{"compound": "Hg2Zn2Se3Te", "space_group": "Cm", "system": "+1.2% biaxial strain in the (001) plane", "method": "PET-MAD-S 1.6 (machine-learned potential)", "remark": "without LO-TO splitting", "highest Γ-point phonon frequency [1/cm]": 206}
{"compound": "Sc2Se3", "space_group": "P21/m", "method": "PET-MAD-S 1.6+D3(BJ) (machine-learned potential)", "bulk modulus B [GPa]": 47}